Formula, Space group, System, Functional, Strain energy per atom [meV/atom], Mean in-plane normal stress in the tension-positive convention [GPa]
trigonal ordered ZnS₀.₅Se₀.₅, P3m1, "+2% biaxial strain in the (0001) plane, other dimensions held", r²SCAN, 7.593, 3.155